Calculated properties

According to GGA-PBEsol, monoclinic As₂Cs₂Ga₂O [C2/m, No. 12] (+6.75% shear strain between [100] and [010]) has a softest optical mode frequency at q = 0 (negative if unstable) of 48.89 cm⁻¹.
According to AM05, tetragonal beryllium magnesium zinc sulfide (BeMgZn₂S₄) [P-42m, No. 111] has a cell volume per atom of 19 Å³ per atom.
At the GGA-PBEsol level, monoclinic tantalum vanadium nitride (Ta₂VN₃) [Cm, No. 8] shows an enthalpy of formation of -1.3 eV atom⁻¹.
According to GGA-PBEsol, Hf4InGaC2 [P-6m2] has an enthalpy of formation of -0.8 eV atom⁻¹.